First-principles data

- pyrochlore Y2Ti2O7 in Fd-3m, (111) surface: r2SCAN+U (remark: may be polar) surface energy 1.50 J/m²
- B2 YRh in Pm-3m, (111) surface: DFT (r2SCAN) work function 3.29 eV
- rhombohedral Al7Cu2Y3 in R-3m: DFT (r2SCAN) shear modulus 72 GPa, Young's modulus 172 GPa
- γ-Sn3N4: HSE06 with spin-orbit coupling where it matters, at 300 K density-of-states mass of the holes in HSE06 17.28 mₑ
- monoclinic NbTaO4 in P21/c, (20-1) facet: the study of adsorption in HSE06 (starting from r2SCAN's structures) adsorption energy of CO by HSE06 -0.68 eV
- Mo2Ge2C in P63/mmc: DFT (r2SCAN) density 7.89 g/cm³, energy above competing phases 143 meV/atom, cohesive energy 5.33 eV/atom, states at Fermi level 0.43 per eV per atom
- monoclinic ZnNaPO4 in P21/c: NEVPT2 energy of Co²⁺'s ⁴T1(F) band 0.938 eV, energy of Co²⁺'s ⁴T1(P) band 2.54 eV
- Tl4HgI6 in P4/mnc: hybrid DFT (HSE06) calculated band gap 1.79 eV